DFT results

BPt3Zn in No. 166 by DFT (r2SCAN) => bulk modulus 187 GPa
C2TaTi in No. 123 by the Boltzmann equation for a metal (r2SCAN, scaled by Ziman's formula, with PBEsol's spin-orbit correction) => phonon-limited resistivity at 77 K by Ziman's formula in r2SCAN, with any correction for spin-orbit coupling 1.44 μΩ cm